Calculated properties

monoclinic Cu2GeSTe2 (Cm) by PBEsol => calculated band gap 0.00 eV
orthorhombic MoNbV2Te8 (Pmm2) by rVV10 => lattice constant a 3.672 Å, lattice constant b 13.84 Å, lattice constant c 6.347 Å, density 6.754 g/cm³, mean distance to the nearest neighbour 2.762 Å, mean distance from Mo to its 6 nearest neighbours 2.780 Å
triclinic Cu5Pt4Ge (P-1) by PBEsol => density of states within about 0.4 eV of the Fermi level 0.350 states/eV per atom
hexagonal ZnSc4N3 (P63/mmc), Y on the Sc site (YSc) (6-fold site), Y doping level: 4.17% by r2SCAN => lattice constant a 3.205 Å, lattice constant c 24.70 Å, mean distance from the doped site to its 6 nearest neighbours 2.348 Å, change in volume per atom 1.107 %
antiferrodistortive strontium titanate, Zn on the Ti site (ZnTi), site fraction 1/8 by r²SCAN+rVV10 => substitution energy 9.28 eV
monoclinic Al3In4As6Sb (Cm), neutral missing As atom (VAs) (site 2 of 6), 42 atoms per supercell by r²SCAN+rVV10 (remark: doubtful: the moment doesn't fit the electron count, so bands are partly filled on this k-mesh) => calculated gap between filled and empty levels 0.000 eV
rhombohedral Ni3PtCo2 (R-3m), (0001)-oriented surface, thickness t = 12.4 Å by PBEsol => surface energy 1.90 J/m²
cubic Pb3Yb (Pm-3m) by TM (remark: 4f levels left out) => calculated band gap 0.00 eV [experiment: band gap = 0 eV (L1_2, a metal, no gap)]
monoclinic MoNb2Se6 (C2/m) by rVV10 => volume 22.6 Å³ per atom
monoclinic GaIn5P6 (C2), (100)-oriented surface, thickness t = 6.2 Å by r2SCAN => surface energy 0.79 J/m²
tetragonal WZrO4 (I41/amd), neutral Ne interstitial (Ne(i)), 24-atom supercell, elemental reference states by HSE06 (remark: doubtful: it includes the strain energy of another functional's geometry) => defect formation energy 3.85 eV
monoclinic Ga2InCdAu7 (C2) by SevenNet-0 (machine-learned potential) => highest zone-centre vibration of the computed cell 157.2 cm⁻¹